Computed values

formula, symmetry, case, functional, remark, result
Cs2CdS2O6, R-3m, in the Cs2CdSe2O6 lattice, PBE+D3(BJ), -, computed minimum direct energy gap 2.808 eV
WSSe, -, 2D sheet, HSE06@PBE, -, computed minimum direct energy gap 2.247 eV
Sn2Ge3Si7, Cm, -, GFN1-xTB (tight binding), without LO-TO splitting, highest optical phonon frequency at Γ 454 1/cm
YScGaN3, P3m1, -, PBEsol, -, harmonic mean of the directional hole effective masses 0.610 m_0; polycrystalline shear modulus in the Voigt-Reuss-Hill approximation 80.41 GPa; E_Hill 212.1 GPa; c11 347.2 GPa; c12 140.2 GPa
Ti2SiGe, C2/m, -, PBE, -, B0 123 GPa
PbHg4S5, Imm2, -, PBE, -, cell length a 4.294 Å; lattice constant b 22.04 Å; lattice parameter c 6.052 Å; mass density 6.782 g/cm3; average nearest-neighbour interatomic distance 2.619 Å; minimum distance from S to its nearest neighbors 2.588 Å
Sc2In2SeS3Te2, -, sheet, PBEsol, doubtful, ionization potential 5.5 eV
ScAlO3, R3m, -, SevenNet-0 (machine-learned potential), -, lowest zone-centre optic mode frequency (negative when imaginary) 201.3 1/cm
Sb3Se2, P-421m, on the lattice of Au3Se2, PBEsol, -, average nearest-neighbour interatomic distance 2.492 Å; average first-shell bond length around the Sb site 2.791 Å
CrTiMoN3, P3m1, -, PBE, doubtful, atomic volume 9 Å^3/atom
IrCo, R-3m, biaxially strained by -1.5% in the (0001) plane, PW91, not the ground state, magnetization M 0.7 μ_B/atom
ScTiC2, R-3m, -, SevenNet-0 (machine-learned potential), -, atomic volume 11 Å^3/atom
NiPd, P4/mmm, "ordering with P4/mmm symmetry, 22% of pairs unlike", MACE-MPA-0 (machine-learned potential), -, polycrystalline shear modulus in the Voigt-Reuss-Hill approximation 62.87 GPa; E_Hill 168.6 GPa; c11 268.0 GPa; c12 102.4 GPa; c13 160.9 GPa; c33 202.8 GPa
AuAg3, P6_3/mmc, -, PBE+D3(BJ), doubtful, electronic DOS in a window of about ±0.2 eV centered on the Fermi energy 0.305 states/eV per atom
SnGe2SiO8, Imm2, at 12 GPa, r2SCAN, -, atomic volume 9 Å^3/atom
AuAg9InSn, P4mm, -, r2SCAN, -, formation energy 0.0 eV per atom